Calculated properties

Crystal; Space group; System; Method; Remark; Result
WTi₂VC₄; R3m; -; MACE-MPA-0 (machine-learned potential); -; "isotropic shear modulus μ (Hill approximation) 192.4 GPa; Young's modulus (Voigt–Reuss–Hill average) 480.1 GPa; elastic stiffness coefficient c11 571.7 GPa; elastic stiffness coefficient c12 188.0 GPa; elastic stiffness coefficient c13 209.4 GPa; elastic stiffness coefficient c33 497.3 GPa"
Al₄N₃As; Cm; -; PBEsol; -; volume 13.0 Å^3/atom
MgAg₂Cu; I4/mmm; biaxial ε_∥ = +1.2%, (110) plane; HSE12s; -; volume 16.9 Å^3/atom
HfNbVN₃; Cm; -; r²SCAN; -; Hf-site bond length averaged over the 6 nearest neighbours 2.226 Å
HgF; I4/mmm; -; LDA; "doubtful: it relaxed to a cell whose proportions differ from the given one's by over 8%; without LO-TO splitting"; maximum zone-center phonon frequency (no LO-TO splitting) 331 cm-1
Ga₅N₄As; R3m; -; PET-MAD-S 1.6 (machine-learned potential); -; "elastic stiffness coefficient c44 69.02 GPa; ν_VRH 0.289; Vickers hardness H_V from an empirical formula 10.86 GPa; isotropic aggregate V_P 6.328 km s⁻¹; polycrystalline shear wave velocity 3.448 km s⁻¹; Θ_D (elastic) 484.9 K"
CaPb₄Se₃S₂; Cm; -; r²SCAN; -; "lowest Γ-point phonon frequency excluding acoustic modes (imaginary reported as negative) 16.80 cm-1; mean clamped-ion dielectric constant 12.18; n_∞ (orientational average) 3.490"
Hf₃Nb₅Ru₄; I4/mmm; -; r²SCAN; -; electronic density of states near the Fermi level (within about 0.4 eV) 0.709 states/eV per atom